DFT results

Cu3Au-type SnPt₃, (001)-plane biaxial strain: -2% / PBEsol / lowest optical phonon at the zone centre (negative if imaginary): 86.28 cm⁻¹
MgYAlPb2 (P3m1) / r2SCAN / lowest optical phonon at the zone centre (negative if imaginary): 59.04 cm⁻¹